Computed values

With RPBE//r2SCAN+rVV10, we obtain for the removal of one surface atom as ZnBr2(g) on InGaZnO₄ (amorphous, initially bare) after HBr adsorption to a surface coverage of 12.0 per square nanometer (cell area 1.16 nm²) (remark: not checked against measurements; a rebuilt layer, which a real surface needn't reach; an upper bound; one patch of a glass that a learned potential made) a removal energy (at the easiest site found, with any ligands taken from the surface) of 0.60 eV.
Calculations on the point defect Ge_Si in beta-silicon nitride (charge -1, spin 1/2, about Cs symmetry, nucleus: Ge with 4 N at 1.88 to 1.92 Å, part of the defect and with the most spin) with DD-PBE0 on HSE06 geometries (remark: this charge is never the stable one; the isotropic part lacks core polarization) yield an isotropic ⁷³Ge hyperfine coupling a of -628 MHz and an axial ⁷³Ge hyperfine coupling b (A∥ = a + 2b) of -10.0 MHz.
Calculations on the B_Si–B_Si pair in alpha-quartz silica (P3₂21, no. 154) (charge -1, spin 1/2, about C1 symmetry, nucleus: B with 4 O at 1.42 to 1.61 Å, part of the defect, 1.61 Å from the atom with the most spin) with HSE06 hybrid DFT (remark: in a test radical the isotropic part was over 25% off the all-electron value) yield a principal ¹¹B hyperfine value (smallest in size) of -7.62 MHz, a principal ¹¹B hyperfine value (middle in size) of -16.2 MHz, a principal ¹¹B hyperfine value (largest in size) of -17.5 MHz and a core-polarization part of the isotropic ¹¹B hyperfine coupling of 1.54 MHz.
With a mean-field microkinetic model on rev-vdW-DF2 (worse than guessing on published processes), we obtain for thermal ALD of CoSi2 on Si-terminated CoSi2(111) from Co(EtCp)2, then Si2H6 (doses: 10 Pa for 2 s then 100 Pa for 10 s, with 5 s purges) (remark: this model missed its lab check; growth from the precursor alone may be false; the model has no sink for the precursor's carbon, so any that stays limits growth; no growth of CoSi2, with solid C favoured; that may be false, as this functional puts deposition too far uphill) a net Co growth per cycle (400 °C) of 0.065 atoms/nm² and a net Si growth per cycle (400 °C) of 0.13 atoms/nm².
With ωB97M-V//ωB97X-D3(BJ), we obtain for gaseous HfMeCl (name: chloro(methyl)hafnium) (remark: not checked against measurements; spin-contaminated) an anion vertical detachment energy of 0.94 eV.
With r2SCAN ΔSCF on r2SCAN+rVV10 geometries, we obtain for a surface Hf atom (bonded to 6 O, and to O of the adsorbate; 1.4 Å below the adsorbate-free surface's top heavy atom) beside intact adsorbed MoO2Cl2 on bare monoclinic HfO2(-111) (coverage 0.76 per nm²) (remark: its lab check passed, but had no case like this; its calibration, in a metal, may not carry over; less sure for a transition metal in a compound) a core-level Hf 4f7/2 binding energy (from the vacuum level of the adsorbate-free surface, calibrated to one measured line) of 21.51 eV.
With r2SCAN meta-GGA, we obtain for Br on C's site in 3C-SiC (F-43m) (charge +3) an on-site force constant of Br (in any direction) of 15.0 eV/Å².
Calculations on the reaction AlCl2I* → AlCl2* + I* on Al-terminated θ-CuAl2(001) with harmonic transition-state theory on rev-vdW-DF2 (remark: this method missed its lab check on barriers) yield a log10 of the forward rate constant in s⁻¹ (200 °C) of 9.5, a log10 of the forward rate constant in s⁻¹ (300 °C) of 10.1, a log10 of the forward rate constant in s⁻¹ (400 °C) of 10.4, a log10 of the backward rate constant in s⁻¹ (300 °C, per site at unit coverages) of 10.2 and a log10 of the reaction probability per collision from the gas (300 °C) of 0.0.
With r2SCAN meta-GGA, we obtain for Al diffusion along the coincidence interface of Cu(111) with N-terminated WC-type TaN(0001) (matched at 4:3 surface cells, rotated by 30°, TaN strained by -0.6% and -0.6%) (remark: this method missed its lab check; an idealized interface) an activation energy including any defect formation (along [-101]) of 1.01 eV, an activation energy including any defect formation (along [1-21]) of 1.01 eV, an activation energy in the easiest direction minus the bulk's of -0.87 eV and an activation energy in the easiest direction minus the bulk's, plus the segregation energy of -1.54 eV.
Calculations on a suspended (100)-oriented film, 1.3 nm in thickness, of titanium monosilicide (Pnma, no. 62) (atomic layers: 16, termination: Ti on Si (both surfaces), as-cut outer layer spacing: 0.86 Å) with PBEsol on rescaled r2SCAN geometries (remark: this method missed its lab check on elements' work functions) yield a work function of 3.00 eV.
With ωB97M-V/C-PCM//B3LYP-D4, we obtain for the aqueous cleavage of the Al-N bond of Al(OH)2(H2O)-NHAl(OH)2(H2O) (a cluster model of AlN) by HF2⁻ (3 further explicit waters, etchant at 1 mol/L, a path on which the metal first binds the new group) (remark: this method missed its lab check; includes the metal's uptake of water; the metal may hold too few waters; forms with a further bridge, which can be much lower, were left out) a Gibbs energy of the product complex relative to the separated reactants (25 °C) of -110.0 kJ/mol.
Calculations on EtCOOH adsorbed on bare TiN(100) (coverage 0.86 × 10¹⁴ cm⁻², molecular state) with r2SCAN+rVV10 (remark: this method missed its lab check; at best metastable, as a reacted form is lower in r2SCAN+rVV10) yield an adsorption energy (negative if bound) of -1.23 eV.
Calculations on a C atom (bonded to 3 H and C; 3.7 Å above the adsorbate-free surface's top heavy atom) of intact adsorbed Ru(EtCp)2 on Ir(111)-(2×2) with 0.25 ML of O in fcc sites (surface coverage 0.98 nm⁻²) with r2SCAN on r2SCAN+rVV10 geometries (remark: partly dissociated, with a bond stretched by over 18%; the hole is probably overscreened in this small cell) yield a Bader charge of C (with the core hole, counting its charge) of -1.10 e and an adsorbate's gain of Bader electrons with the core hole (which overstates the charge transfer) of 0.43.
Calculations on GaCl₃ adsorbed on Ru(0001)-(2×2)-O with 0.25 ML O in hcp hollows (coverage 0.99 × 10¹⁴ cm⁻², molecular state) with r2SCAN+rVV10 (remark: not checked against measurements; counts from the monomer, though the vapour can be largely dimers; at best metastable, as a reacted form is lower in r2SCAN+rVV10) yield an adsorption energy (negative if bound) of -2.11 eV.
With PBEsol ΔSCF on r2SCAN+rVV10 geometries, we obtain for a Cl atom (in AlCl; bonded to Al) of reacted AlCl3 (split into AlCl (on Co) and 2 × Cl (on Co)) on bare Co(0001) slab (surface coverage 1.19 nm⁻²) (remark: its lab check passed, but had no case like this; other products may be lower) a core-level Cl 2p3/2 binding energy (from the Fermi level, calibrated to one measured line) of 198.90 eV.
With harmonic transition-state theory on r2SCAN+rVV10//rev-vdW-DF2, we obtain for the reaction Co(CO)(NO)* → Co(CO)* + NO* on Co/Si-terminated CoSi(100) (remark: the same calculation in rev-vdW-DF2 missed its lab check on barriers; an earlier saddle may be higher; the slab's lower magnetic state isn't used) a log10 of the forward rate constant in s⁻¹ (200 °C) of 4.5, a log10 of the forward rate constant in s⁻¹ (300 °C) of 5.9 and a log10 of the forward rate constant in s⁻¹ (400 °C) of 7.0.
With B2GP-PLYP-D3(BJ)//ωB97X-D3(BJ), we obtain for dissociative electron attachment to gas-phase C₂F₅COF producing CF₂CFO⁻ and CF₃ (parent molecule: pentafluoropropionyl fluoride) (remark: not checked against measurements) a thermochemical threshold energy at 0 K of 1.45 eV.
Calculations on a vacancy of Ga next to a vacancy of P in zinc-blende GaP (F-43m) (in its lowest form at each charge) with r2SCAN meta-GGA (remark: not checked against measurements) yield a transition level above valence band (0/-2) of 0.68 eV, a pressure coefficient of the transition level's height above the valence band (0/-2) of -70 meV/GPa and a pressure coefficient of the transition level's depth below the conduction band (0/-2) of 51 meV/GPa.
Calculations on an In atom (bonded to 5 O; to 6 O without the defect; 2.56 Å from the defect) at an O vacancy holding one H (charge +1; as H on metal; the missing O was bonded to 3 In and 1 Zn; nearest metals Zn at 1.9 Å, In at 2.2 Å, In at 2.6 Å, In at 2.7 Å and Zn at 2.7 Å) in amorphous ternary oxide containing indium and zinc in a mole ratio of 1 to 1 with r2SCAN meta-GGA (remark: such values missed their lab check, which had only other elements; a learned potential made the glass; the sign means little, as η is near 1) yield a quadrupole coupling C_Q of ¹¹⁵In of -157 MHz and a field-gradient asymmetry η of 0.96.
With ωB97M-V//ωB97X-D3(BJ), we obtain for Cl⁺ fragment ion production via e⁻ + CFClBr₂ → CFBr₂ + Cl⁺ + 2e⁻ in the gas phase a thermochemical threshold energy at 0 K of 16.22 eV.
With r2SCAN+rVV10, we obtain for the layered hexagonal polymorph of Al₀.₇₅Sc₀.₂₅N (kept unbuckled) containing 4.17% magnesium in its cation sublattice and 4.17% oxygen in its anion sublattice (σ = 0, single SQS configuration, Al₃₄Sc₁₂Mg₂N₄₆O₂) a mean Bader charge of Al of 2.51 e, a mean Bader charge of Sc of 1.88 e, a mean Bader charge of Mg of 1.71 e, a mean Bader charge of N of -2.35 e and a mean Bader charge of O of -1.66 e.
Calculations on Re on Al's site in wurtzite AlN (P63mc) (in its lowest form at each charge) with HSE06 hybrid DFT (remark: not checked against measurements) yield a transition level above valence band (+1/0) of 3.19 eV, a pressure coefficient of the transition level's height above the valence band (+1/0) of 0 meV/GPa and a pressure coefficient of the transition level's depth below the conduction band (+1/0) of 44 meV/GPa.
Calculations on gaseous Ru(OMe)3 (name: trimethoxoruthenium) with ωB97M-V//ωB97X-D3(BJ) (remark: a ground state's spin is unsure) yield a change in the anion's energy on relaxing from the neutral's geometry of -0.46 eV.
With PBE0-D3(BJ)//ωB97X-D3(BJ), we obtain for the gas-phase ion-pair formation e⁻ + SnCl2(OMe2) → SnCl(OMe2)⁺ + Cl⁻ + e⁻ (remark: not checked against measurements) a thermochemical threshold energy at 0 K of 6.63 eV.
With r2SCAN+rVV10 on rescaled rev-vdW-DF2 geometries, we obtain for subsurface interstitial N under the Si-terminated MnP-type RhSi(011) surface (axes b < a < c, 1.3 N atoms/nm², most stable site up to 2.15 Å deep) (remark: the same calculation in rev-vdW-DF2 missed its lab check on pure metals) an absorption energy (N taken from gaseous NH3 minus 3/2 H2, negative if exothermic) of 2.77 eV and an energy relative to N on the surface of 1.14 eV.
With r2SCAN+rVV10, we obtain for the reaction C4H9S* + H2O → BuSH + OH* at a full inhibitor layer of butanethiol (bound by BuSH + OH* → C4H9S* + H2O; 4.1 per nm²) on amorphous WO₃ slab with a surface OH density of 4.1 per nm², modeling the native oxide on tungsten (supercell area of 1.46 nm²) (remark: this method missed its lab check on layers' densities and losses; an approximate top, which may be no true saddle; one patch of a glass that a learned potential made) an activation barrier (from the adsorbed state) of 1.46 eV and a transition-state energy (relative to the separated reactants) of 0.94 eV.
Calculations on the gas-phase reaction BCl2(NEt2) → BCl2 + NEt2 with ωB97M-V//PBE0-D3(BJ) (remark: not checked against measurements) yield a bond dissociation enthalpy at 298 K of 527.6 kJ/mol, a Gibbs energy of reaction at 298 K and 1 bar of 468 kJ/mol, a Gibbs energy of reaction at 500 K and 1 bar of 427 kJ/mol and a Gibbs energy of reaction at 700 K and 1 bar of 387 kJ/mol.
With r2SCAN on r2SCAN+rVV10 geometries, we obtain for a Ti atom (in Br3Ti; bonded to 3 Br, and to 4 Si of the surface) of reacted TiBr4 (split into Br3Ti (on Si) and Br (on Si)) on clean Si(100)-p(2×2) with buckled dimers (surface coverage 0.85 nm⁻²) (remark: other products may be lower; less sure, as electrons probably drifted into a level that the hole pulls down) a Bader charge of Ti (with the core hole, counting its charge) of 1.21 e and an adsorbate's gain of Bader electrons with the core hole (which overstates the charge transfer) of 0.99.
With r2SCAN+rVV10, we obtain for the reaction NMe3 → C3H8N* + H* (by C-H scission; NMe3 = trimethylamine) on Cu(111) (clean surface) (supercell area of 0.88 nm²) (remark: not checked against measurements) a reaction energy (from the separated reactants to the adsorbed products, with the surface annealed) of -0.38 eV.
Calculations on the dissociation of adsorbed HI into adsorbed H and I on Si-terminated TaSi₂(101̄2) with harmonic transition-state theory on RPBE//rev-vdW-DF2 (remark: the surface itself rearranges) yield a log10 of the backward rate constant in s⁻¹ (300 °C, per site at unit coverages) of 1.9.
With HSE06 hybrid DFT, we obtain for the point defect Coᵢ in wurtzite gallium nitride (P6₃mc, no. 186) (spin magnetic moments of 3 and 2 μB in charge states +2 and +1, respectively) (remark: such barriers missed their lab check, and real ones can be far lower) a classical capture barrier from the configuration-coordinate curves (electron capture at charge +2) of 1.01 eV, a Marcus capture barrier (electron capture at charge +2) of 0.91 eV, a classical capture barrier from the configuration-coordinate curves (hole capture at charge +1) of 0.11 eV and a Marcus capture barrier (hole capture at charge +1) of 0.11 eV.
With r2SCAN+rVV10, we obtain for wurtzite Al₀.₆₇Sc₀.₃₃N with hafnium substituted on 18.8% of cation sites and a compensating cation-vacancy concentration of 6.25% of cation sites (σ = 0, single SQS configuration, Al₂₀Sc₁₆Hf₉N₄₈) a static permittivity perpendicular to c (at fixed strain) of 10.81 and a static permittivity along c (at fixed strain) of 30.98.